Simulation summary

Ga4SbAs3 in P-43m by DFT (PBEsol) → lattice constant a 5.778 Å, density 5.383 g/cm³, mean distance to the nearest neighbour 2.489 Å, shortest distance from Ga to its first shell of neighbours 2.475 Å, longest distance from Ga to its first shell of neighbours 2.587 Å